Calculated properties

## tetragonal perovskite BaTiO₃, Pb_Ba
r²SCAN results
remark: the perfect host is probably unstable at 0 K
net atomic charge of Pb from Bader analysis, defect charge state 0: 1.43 e